ωB97M-V//r2SCAN+rVV10 run on amorphous SiO2 with 4.1 OH per 100 Å² of surface, dimethylbis(methylcyclopentadienyl)hafnium adsorbed on a full inhibitor layer of (dimethylamino)trimethylsilane (bound by SiMe3(NMe2) + H* → SiC3H9* + C2H7N; 2.8 per nm²), 1.45 nm² cell (remark: not checked against measurements; one patch of a glass that a learned potential made; the slab has a lower form) finished: energy change on adsorption of the intact molecule (negative if bound) = -0.74 eV